Crystal, System, Theory, Remark, N 1s BE shift (reference: N attached to N and 2 H in N2H4 vapor) [eV], "N 1s chemical shift in the initial-state approximation, referenced to nitrogen bonded to 2 H and one N in the free N2H4 molecule [eV]", ΔBE_final-state(N 1s) vs. N bonded to 2 H and N in N2H4(g) [eV]
am-Al2O3 with a surface F concentration of 7.2 at./nm², "N atom (bonded to 2 H and N, and to Al of the surface) of intact adsorbed N2H4, areal coverage of 0.90 per square nanometer", r²SCAN ΔSCF on r²SCAN+rVV10 geometries, "not checked against measurements; one small patch, and a learned potential made the glass; the surface is metastable, as it has a lower form", 2.37, 3.52, -1.15